1. orthorhombic ScIrAl2 [#63], (001) face, 10.5 Å film: r2SCAN (remark: doubtful) vacuum work function 4.06 eV
2. orthorhombic Fe3N2 [#62], (100) face, 5.7 Å film: HISS (remark: doubtful) vacuum work function 3.56 eV
3. rhombohedral In5Te2SeS2 [#166], (11-20) face, 4.1 Å film: PBEsol vacuum work function 4.78 eV
4. monoclinic V2CuGa [#11], (010) face, 9.4 Å film: r2SCAN vacuum work function 3.94 eV